According to MACE-MPA-0 (machine-learned potential), V3MoC4 (Imma) has a cell volume per atom of 9.4 A^3/atom.